Calculated properties

Within DFT (r2SCAN), tetragonal Lu6Ni3Zn2 (No. 139) is found to have a bulk elastic modulus of 83 GPa.
orthorhombic SrPb6Cu2S8 (No. 21) was studied in hybrid DFT (HSE06), where its calculated lowest direct bandgap equals 1.36 eV.
Tl2CuVSe4 (C2) (start: r²SCAN) was studied in GW (G0W0@r2SCAN), where its calculated electronic band gap equals 1.19 eV.
Zr4AsN3 (P63/mmc) was studied in DFT (r2SCAN), where its magnetic moment per atom equals 0.00 Bohr magnetons per atom.
rhombohedral TlDyTe2 (No. 166) was studied in r2SCAN+rVV10, where its modulus of elasticity in shear equals 22 GPa and its elastic modulus equals 56 GPa.
The V_Mn^{×} defect in tetragonal YMnBi2 (No. 129) (Mn-rich conditions) was studied in DFT (r2SCAN), where its ΔEf equals 0.15 eV.
CaNdTl2 (P4/mmm) was studied in BEEF-vdW (remark: 4f moments left out), where its magnetic moment per atom equals 0.00 Bohr magnetons per atom.
Within hybrid DFT (HSE06), orthorhombic MgBeTe2 (No. 33) is found to have a calculated electronic band gap of 3.27 eV.
Within DFT (r2SCAN), CsCl-type rhodium aluminide is found to have an rms electron velocity at the Fermi level of 7.59 10⁵ m/s, a plasma energy along the a direction of 4.98 eV, a plasma frequency for light polarized along b of 4.98 eV and a c-axis plasma energy ħω_p of 4.98 eV.
monoclinic NiAl5O9(010) surface (No. 9) was studied in r2SCAN+U, where its γ_surf equals 2.12 J/m².
monoclinic Gd2MgBe2Si2O10 (No. 14) was studied in hybrid DFT (HSE06), where its calculated lowest direct bandgap equals 6.73 eV.
Sc17Mo3TcO35F (P1) was studied in DFT (r2SCAN), where its E_f equals -3.39 eV/atom.
Within DFT (r2SCAN), hexagonal Zr4MoC4N (No. 194) is found to have a density ρ of 7.12 g/cm^3, a formation energy ΔEcp relative to the most competing phases of 31 meV per atom, a cohesive energy Ec of 7.38 eV/atom and a total DOS at the Fermi energy of 0.18 per eV per atom.
Within DFT (r2SCAN), hexagonal Hf2N2Te(0001) surface (No. 194) is found to have a work function of 5.05 eV.
R-niobium(V) oxide was studied in DFT (r2SCAN), where its E_f equals -2.88 eV/atom. Measurements on Nb2O5 (phase not stated) find a formation enthalpy of -455.2 kcal/mol (298 K, combustion calorimetry).
Li2Mg2Si3Te3Se6 (P1) was studied in DFT (r2SCAN), where its E_f equals -0.76 eV/atom.